Crystal  Space group  Case  Theory  Remark  Result
SmN  No. 225  -  r2SCAN with spin–orbit coupling  The undoped crystal's own electrons and holes change the coefficient by 10 μV/K or more up to 10¹⁹ per cm³ at 300 K, up to 10²⁰ at 600 K and up to 10²⁰ at 900 K, and the second set's often at heavier doping and lower temperature too. Those values, of which some even have their sign reversed, hang on the gap, and on giving electrons and holes the same relaxation time. r2SCAN usually makes a gap too narrow. In the DFT code and without spin-orbit coupling, HSE06 gives these bands a gap of 0.65 eV  300 K intrinsic carrier concentration 5.9e+17 cm^-3; 600 K intrinsic carrier concentration 9e+18 cm^-3; 900 K intrinsic carrier concentration 3.2e+19 cm^-3
AlSiSe3  No. 162  temperature: 600 K  r2SCAN+rVV10  -  a-axis lattice thermal conductivity of a single 100 nm grain 4.0 W m-1 K-1; κL along b in a single 100 nm grain 4.0 W m-1 K-1; c-axis κph within one 100 nm crystallite 0.54 W m-1 K-1
PrRu2Ge2  No. 139  -  DFT (r2SCAN)  -  temperature coefficient of resistivity at 300 K 0.36 % per K; specific electrical resistance at 77 K 2.7 μΩ·cm; 300 K resistivity of a 8 nm line along the most conductive of the three axes 20 μΩ·cm; current-weighted average electron MFP ⟨ℓ⟩ at 300 K 9.5 nm; τ_Drude (300 K) 15 fs; electronic thermal conductivity κe at 300 K estimated using the Wiedemann-Franz law 44 W m-1 K-1
MnCrNbO6  P42nm  -  r2SCAN+U and HSE06  -  high-frequency relative permittivity 6.44; ionic permittivity 18.0; index of refraction 2.54; birefringence magnitude 0.186; reflectivity below the band gap 0.189; electronic polarizability 14.3 Å³ per formula unit
tetragonal Ta5Si3  -  -  DFT (r2SCAN)  -  298 K rms displacement ⟨u_c²⟩^(1/2) of tantalum atoms 0.058 angstrom; root-mean-square displacement of tantalum perpendicular to the c axis at 298 K 0.052 angstrom; 298 K rms displacement ⟨u_c²⟩^(1/2) of silicon atoms 0.078 angstrom; root-mean-square displacement of silicon perpendicular to the c axis at 298 K 0.058 angstrom
ordered Mg0.5Zn0.5Te  No. 31  hole carriers  HSE06 with spin–orbit coupling  -  absolute Seebeck coefficient S(T = 600 K) at doping level N = 1e+18 cm⁻³ 586 uV/K; absolute Seebeck coefficient S(T = 600 K) at doping level N = 1e+19 cm⁻³ 390 uV/K; absolute Seebeck coefficient S(T = 600 K) at doping level N = 1e+20 cm⁻³ 204 uV/K; absolute Seebeck coefficient S(T = 600 K) at doping level N = 1e+21 cm⁻³ 66 uV/K
Cu2ZnIn2S5  No. 8  conduction electrons  r2SCAN with spin–orbit coupling  The undoped crystal's own electrons and holes change the coefficient by 10 μV/K or more up to 10¹⁸ per cm³ at 600 K and up to 10¹⁹ at 900 K, and the second set's often at heavier doping and lower temperature too. Those values hang on the gap, and on giving electrons and holes the same relaxation time. r2SCAN usually makes a gap too narrow. HSE06 gives these bands a gap of 1.17 eV  absolute Seebeck coefficient S(T = 300 K) at doping level N = 1e+18 cm⁻³ -223 uV/K; absolute Seebeck coefficient S(T = 300 K) at doping level N = 1e+19 cm⁻³ -81 uV/K; absolute Seebeck coefficient S(T = 300 K) at doping level N = 1e+20 cm⁻³ -26 uV/K
ordered Hf0.5Ti0.5Se2  No. 10  -  r2SCAN with spin–orbit coupling  The undoped crystal's own electrons and holes change the coefficient by 10 μV/K or more up to 10¹⁹ per cm³ at 300 K, up to 10²⁰ at 600 K and up to 10²⁰ at 900 K, and the second set's often at heavier doping and lower temperature too. Those values hang on the overlap, and on giving electrons and holes the same relaxation time. r2SCAN can close a real gap. HSE06 gives these bands a gap of 0.27 eV  intrinsic thermopower at 300 K with a scattering rate proportional to the density of states 67 uV/K; intrinsic thermopower at 600 K with a scattering rate proportional to the density of states 61 uV/K; intrinsic thermopower at 900 K with a scattering rate proportional to the density of states 62 uV/K
GaV3O9  C2/c  -  DFT (r2SCAN)  -  frequency of the strongest IR mode 789 cm^-1; highest infrared intensity among the vibrational modes 3304 km/mol; total infrared intensity 17032 km/mol; highest longitudinal-optic (LO) polar mode frequency 1054 cm^-1
ZrAl3-type MnPd3  -  -  DFT (r2SCAN)  without LO-TO splitting  maximum zone-center phonon frequency (no LO-TO splitting) 216 cm^-1
Sr3Ge2B6O16  No. 2  conduction electrons  HSE06 with spin–orbit coupling  -  (PF/τ)_max (300 K) 3.1 ×10¹⁰ W/(m K² s); (PF/τ)_max (600 K) 8.4 ×10¹⁰ W/(m K² s); (PF/τ)_max (900 K) 14 ×10¹⁰ W/(m K² s)
double perovskite Sr2YBiO6  -  temperature: 600 K  DFT (r2SCAN)  -  ω at 50% κph accumulation 52 cm^-1; ω at 90% κph accumulation 143 cm^-1
Lu3ScO6  No. 148  conduction electrons  HSE06 with spin–orbit coupling  -  absolute Seebeck coefficient S(T = 900 K) at doping level N = 1e+18 cm⁻³ -534 uV/K; absolute Seebeck coefficient S(T = 900 K) at doping level N = 1e+19 cm⁻³ -337 uV/K; absolute Seebeck coefficient S(T = 900 K) at doping level N = 1e+20 cm⁻³ -155 uV/K
hexagonal Ho(OH)3  -  hole carriers  r2SCAN with spin–orbit coupling  -  absolute Seebeck coefficient S(T = 600 K) at doping level N = 1e+18 cm⁻³ 639 uV/K; absolute Seebeck coefficient S(T = 600 K) at doping level N = 1e+19 cm⁻³ 442 uV/K; absolute Seebeck coefficient S(T = 600 K) at doping level N = 1e+20 cm⁻³ 252 uV/K; absolute Seebeck coefficient S(T = 600 K) at doping level N = 1e+21 cm⁻³ 116 uV/K
BaSr2Sc2O6  No. 139  hole carriers  HSE06 with spin–orbit coupling  -  (PF/τ)_max (300 K) 8.0 ×10¹⁰ W/(m K² s); (PF/τ)_max (600 K) 22 ×10¹⁰ W/(m K² s); (PF/τ)_max (900 K) 36 ×10¹⁰ W/(m K² s)
Mg2Cd3Se5  I-4m2  -  r2SCAN+rVV10  -  percent expansion of the a axis for 1% volume expansion 0.32; percentage change in lattice constant c for a volume change of 1% 0.36
olivine-type Ca2GeS4  -  temperature: 300 K  r2SCAN+rVV10  -  lattice thermal conductivity along the a axis 2.6 W m-1 K-1; phonon thermal conductivity along b 3.9 W m-1 K-1; lattice thermal conductivity κl in the c direction 4.7 W m-1 K-1
GeSiSe3  C2/m  -  r2SCAN+rVV10  -  1D u_rms(Ge) at 0 K 0.051 angstrom; 1D u_rms(Si) at 0 K 0.050 angstrom; 1D u_rms(Se) at 0 K 0.047 angstrom
Y2B3C2  No. 65  -  DFT (r2SCAN)  -  plasma frequency 4.7 eV; rms Fermi velocity 0.59 ×10⁶ m/s; ħω_ln 38 meV; Allen–Dynes root-mean-square phonon frequency ω2 54 meV; electron-phonon coupling constant λ times mean square phonon energy 1600 meV²; λ-weighted median phonon energy 44 meV
Cu3NbTe3Se  No. 160  -  r2SCAN and r2SCAN+rVV10  signs depend on the cell's orientation  ionic contribution to the electro-optic coefficient r22 0.28 pm/V; ionic contribution to the electro-optic coefficient r33 -0.42 pm/V; ionic contribution to the electro-optic coefficient r51 0.03 pm/V; ionic contribution to the electro-optic coefficient r13 0.28 pm/V
CaNiIn4  No. 63  -  DFT (r2SCAN)  -  superconducting Tc (mu* = 0.10) 0.00 K; superconducting Tc (mu* = 0.16) 0.00 K
LiSbS2  No. 148  -  DFT (r2SCAN)  -  high-frequency relative permittivity 7.22; ionic permittivity 14.5; index of refraction 2.69; birefringence magnitude 0.372; reflectivity below the band gap 0.209; electronic polarizability 14.3 Å³ per formula unit
CoTi2Se4  C2/m  -  DFT (r2SCAN)  -  dω/dP of the highest-frequency phonon 4.4 cm-1/GPa; mode Grüneisen parameter γ of the highest optical phonon 1.01; lowest Grüneisen parameter among modes from 50 cm-1 upward 0.88; incompressibility 71 GPa
SrGa2Te4  No. 66  -  HSE06 with spin–orbit coupling  -  600 K intrinsic carrier concentration 5.7e+15 cm^-3; 900 K intrinsic carrier concentration 1.9e+17 cm^-3